DFT results

CH3CCHCCH2 adsorbed on Co/Si-terminated CoSi2(110)
functional: rev-vdW-DF2
shortest bond from adsorbate C to surface Si: 1.83 Å
shortest bond from adsorbate C to surface Co: 2.08 Å
longest C-C bond length within the adsorbate: 1.51 Å

CoCp2 adsorbed on bare NiSi(010), in the setting Pnma, whose b is the shortest axis, non-dissociative adsorption, θ = 0.89 nm⁻²
functional: vdW-DF2
remark: partly dissociated, with a bond stretched by over 18%; the thin slab distorts; the surface is metastable, as it has a lower form
shortest bond from adsorbate C to surface Si: 2.00 Å

CH2CHCHC on Si-terminated C54-TiSi2(111)
functional: rev-vdW-DF2
remark: the surface itself rearranges
shortest bond from adsorbate C to surface Si: 1.83 Å
shortest bond from adsorbate C to surface Ti: 2.23 Å
longest C-C bond length within the adsorbate: 1.50 Å
longest C-H bond length within the adsorbate: 1.11 Å